First-principles data

CH2C(C)CH adsorbed on Al/Cu-terminated η2-CuAl(001) (axes b < c < a) by rev-vdW-DF2 => shortest C-Al distance (adsorbate C, surface Al) 1.92 Å, shortest C-Cu distance (adsorbate C, surface Cu) 1.96 Å, max. C-C bond length (adsorbate) 1.47 Å, longest C-H bond length in the adsorbate 1.10 Å
rutile O2Ti (P42/mnm, no. 136), Ti vacancy, net spin 2 μB at charge 0 and 1 μB at charge -1 by HSE (remark: one charge is never the lowest (negative U); depends on the cell's size) => (0/-) CTL above the VBM 1.42 eV, (0/-) CTL below the CBM 2.00 eV
amorphous ternary oxide containing indium and gallium in a mole ratio of 1 to 1, Ga atom (bonded to 4 O; 3.00 Å from the defect) at an O vacancy (charge 0; the missing O was bonded to 1 In and 2 Ga; nearest metals In at 1.5 Å, Ga at 1.8 Å, Ga at 2.5 Å, Ga at 3.0 Å and Ga at 3.6 Å) by r²SCAN (remark: such values missed their lab check; a learned potential made the glass) => ⁷¹Ga quadrupole coupling constant (C_Q) -5.9 MHz, η (EFG) 0.89
amorphous In-Ga-Zn oxide (In:Ga:Zn = 1:1:2), O atom (bonded to 2 In and 1 Ga; 3.68 Å from the defect) at interstitial H (charge +1; as a hydroxyl; nearest metals Zn at 2.4 Å, In at 2.6 Å, In at 2.7 Å, Zn at 2.9 Å and Zn at 3.0 Å) by r²SCAN (remark: such values missed their lab check; a learned potential made the glass; the sign means little, as η is near 1) => ¹⁷O NMR quadrupolar coupling parameter C_Q 3.93 MHz, η (EFG) 0.95
amorphous ternary oxide containing indium and gallium in a mole ratio of 3 to 1, In atom (bonded to 5 O; to 6 O without the defect; 3.23 Å from the defect) at interstitial H (charge +1; as a hydroxyl; nearest metals In at 2.6 Å, In at 2.6 Å, In at 2.6 Å, In at 2.8 Å and In at 3.2 Å) by r²SCAN (remark: such values missed their lab check, which had only other elements; a learned potential made the glass; includes a lasting rearrangement of the glass) => C_Q(¹¹⁵In) -356 MHz, η (EFG) 0.41
alpha-cristobalite SiO2 (101) surface carrying 4.9 × 10¹⁴ single silanols/cm², band of the bend of OH bonded to Si (the highest in wavenumber of 4 such; one mode per cell) at the reacting site after the step O-H* + Si(nPr)(OMe)3 → O-Si(nPr)(OMe)2* + MeOH, 1.6 nm² cell by r²SCAN+rVV10 (remark: such values missed their lab check in r2SCAN+rVV10; the product may have lower forms) => harmonic frequency 1051 cm^-1, harmonic frequency with H replaced by D 796 cm^-1
tetragonal O3SrTi, Al–F defect pair (Al_Ti–F_O), charge +1, spin 1/2, on the O site with 4 Sr and 2 Ti at a mean 2.49 Å, about C1 symmetry, nucleus: Ti with 6 O at 1.85 to 2.18 Å, 2.18 Å from the atom with the most spin by r²SCAN on HSE06 geometries (remark: some of the distortion may be the host's own; in a test radical the isotropic part was over 25% off the all-electron value) => isotropic HFCC of titanium-47 1.65 MHz, ⁴⁷Ti anisotropic hyperfine coupling b (A∥ = a + 2b) -0.19 MHz
metathesis reaction NiCl2 + SiH2I2 → NiClI + SiH2ClI in the gas phase by PBE0-D3(BJ)//ωB97X-D3(BJ) (remark: not checked against measurements) => transition-state enthalpy relative to the separated reactants at 298 K for the triplet pathway -3.4 kJ mol⁻¹
wurtzite BeO, H–H defect pair (H_i–H_i), charge 0, C3v symmetry, local vibrational mode: the 3rd highest of 3, mainly a rattling of the whole H2 molecule by PBEsol at r²SCAN's lattice => harmonic vibrational frequency 1165 cm^-1
amorphous In-Ga-Zn-O (In:Ga:Zn = 5:1:6), Zn atom (neighbours O at 1.93, 1.93 and 1.95 Å; H at 1.68 Å; nearest metal In at 3.15 Å; 1.68 Å from the defect) at interstitial H (charge -1; as H on metal; nearest metals Zn at 1.7 Å, In at 1.9 Å, Zn at 2.2 Å, Zn at 3.3 Å and In at 3.5 Å) by LAK on r²SCAN geometries (remark: such values missed their lab check; a learned potential made the glass; usually not the lowest form at this charge; the sign means little, as η is near 1) => ⁶⁷Zn NMR quadrupolar coupling parameter C_Q -13.0 MHz, η (EFG) 0.95
orthorhombic Si2Zr (Cmcm, no. 63), migration of the Mn interstitial, axes c < a < b by RPBE on r²SCAN geometries (remark: not checked against measurements) => migration barrier within the (010) plane 3.65 eV, E_m (3D), upper bound 5.34 eV, solution energy at the highest saddle point, relative to bulk Mn 3.16 eV
the gas-phase dissociative ionization e⁻ + Mo(CO)5(thf) → Mo(CO)4(thf) + CO⁺ + 2 e⁻, thf: tetrahydrofuran by ωB97M-V//ωB97X-D3(BJ) (remark: not checked against measurements) => 0 K thermochemical limit for the reaction 15.58 eV
c-In2O3, Zn–Zr defect pair (Zn_In–Zr_In), in its lowest form at each charge by HSE (remark: the pair may not be bound; the supercell may bias an open shell's anisotropy; not checked against measurements) => defect level E(+2/+1) − E_v, hydrostatic strain with ΔV/V₀ = -1.5% 0.135 eV, defect level E(+2/+1) − E_v, hydrostatic strain with ΔV/V₀ = +1.5% 0.197 eV, defect level (+2/+1) above E_v with -2% biaxial strain in the (001) plane, in the energetically preferred orientation 0.208 eV, defect level (+2/+1) above E_v with +2% biaxial strain in the (001) plane, in the energetically preferred orientation 0.207 eV, (+2/+1) charge transition level above the VBM at -1% strain under uniaxial stress along [110], most favorable defect orientation 0.166 eV, (+2/+1) charge transition level above the VBM at +1% strain under uniaxial stress along [110], most favorable defect orientation 0.171 eV
hydroxylated m-ZrO2(-111) at a bridging OH coverage of 4.5 nm⁻², C atom (in C5H7O2; bonded to O and 2 C; one of 2 alike) of reacted acetylacetone (enol) (split into C5H7O2 (on Zr) and H (on O)), coverage 0.75 per nm² by r²SCAN ΔSCF on r²SCAN+rVV10 geometries (remark: not checked against measurements; other products may be lower) => initial-state part of the C 1s shift (relative to C bonded to O and 2 C in gaseous Hacac, C-O 1.25 Å, C-C 1.43 to 1.50 Å) 0.30 eV
hexagonal MoP (P-6m2, no. 187), Cd interstitial by PBEsol on r²SCAN geometries (remark: not checked against measurements; it pushes an atom of P off its site) => solution energy of Cd relative to bulk Cd 7.86 eV
a free-standing (010) film of 7 cation layers cut from β (C2/m) Ga2O3, indexed on a 12.2 × 3.0 × 5.8 Å cell, bare by one-shot HSE06 on r²SCAN+rVV10 orbitals and geometries (remark: not checked against measurements; the k-mesh can miss a band edge) => ionisation potential averaged over the two faces 8.23 eV, electron affinity χ (two-surface average) 5.04 eV